Calculated properties

Formula	Functional	Result
aluminum interstitial at site 1 (1 Ti, 2 Ge and 1 Si neighbours) in an amorphous Ti0.50(Si,Ge)0.50 contact layer on Si0.5Ge0.5 (sample 11)	a tunnelling model on HSE06 + SOC	log10 of the contact resistivity in Ω cm² -8.94
a Σ27(115) grain boundary in Cu with S for its roomy atom	r2SCAN	segregation energy per defect -0.386 eV; boundary energy 0.433 J/m²; excess volume 1.26 Å; specific resistance 0.6455 fΩ m²
B hopping along Si²⁺-O-Ge(for Si⁴⁺) at a Si(001)/SiO2 interface, model B (across 28: Si-O-Si 158°) at -5.0% strain	PET-MAD (a learned potential)	formation energy relative to the atom in crystalline Si 1.83 eV; energy change in the hop -1.14 eV
O on Ti(0001)	PET-MAD (a learned potential, free layers: 4, layers: 8)	O adsorption energy at 1/4 ML -7.17 eV; O adsorption energy from 1/4 to 1/2 ML -7.09 eV; O adsorption energy from 1/2 to 1 ML -6.33 eV; upright O vibration at 1/4 ML 492 cm⁻¹
Σ13(320) molybdenum grain boundary with the host atom at the small-volume site replaced by sulfur in a cell enlarged by a factor of 2	PET-MAD (a learned potential, grain ang: 16, relaxed ang: 12)	segregation energy per defect -1.55 eV; excess volume 0.282 Å
CH(SH) + H3Si–SiH3 insertion reaction	OrbMol (a learned potential, on PBE0 structures)	insertion barrier 12.04 kJ/mol; reaction energy -321.44 kJ/mol; singlet-triplet gap of the attacker 87.66 kJ/mol
boron migration via Si³⁺–Si³⁺–O in Si(001)/SiO2 interface model B (entry 2, d(Si–Si) = 2.26 Å, ∠Si–O–Si = 125°)	r2SCAN (CP2K, on a learned potential's structure)	energy change in the hop -2.97 eV; migration barrier 0 eV
Ru (11-23) GB with C_i (site 1) + O_i (site 2)	LDA (SIESTA, unrelaxed, basis: double-ζ polarised, transmission mesh ang: 130)	specific resistance 0.6424 fΩ m²
substitutional As on Si site 4 of plane 3, with 4 Si nearest neighbors, in sample 14 of an amorphous Ti0.50Si0.50 contact to Si	r2SCAN	volume added by the dopant 4.54 Å³; energy left once the dopant is taken out 0.00042 eV; volume change left once the dopant is taken out, in size 0.12 Å³
C migration along O–Si⁴⁺–O at the Si(001)/SiO2 interface (model A, site 8, Si–O–Si angles 134° and 125°)	PET-MAD (a learned potential)	energy change in the hop -0.575 eV; migration barrier 1.60 eV
Σ = 3 (112) boundary in molybdenum with one atom removed from its spacious site and another from its crowded site (2-fold cell)	PET-MAD (a learned potential)	segregation energy per defect -0.594 eV; boundary energy 3.28 J/m²; excess volume 0.566 Å
atom of arsenic migrating along Si(0)–Si(II)–O at the model A (110) Si–SiO2 interface (entry 40, 2.33 Å Si–Si bond, 145° Si–O–Si angle)	HSE06 (CP2K, on a learned potential's structure)	energy change in the hop 0.217 eV; migration barrier 1.92 eV
N hopping along O-Si⁴⁺-O in amorphous SiO2, model B (around 144: Si-O-Si 164° and 140°)	PET-MAD (a learned potential)	energy change in the hop 0.0118 eV; migration barrier 1.95 eV
GeH2 + H3Ge–OCH3 insertion reaction	CCSD(T) at the basis limit	binding energy of the complex 73.96 kJ/mol; insertion barrier -19.22 kJ/mol; reaction energy -176.65 kJ/mol
C for Si in plane 1 (site 1, with 2 Ti and 3 Si as neighbours) at a contact of amorphous Ti0.50Si0.50 on Si, wide sample 1	a tunnelling model on r2SCAN (VASP, unrelaxed)	log10 of the contact resistivity in Ω cm² -9.33
a Σ5(310) grain boundary in Cu with S in hole 1 and O in hole 2	r2SCAN (VASP, on a learned potential's structure, mesh ang: 32)	segregation energy per defect -1.31 eV; boundary energy -1.12 J/m²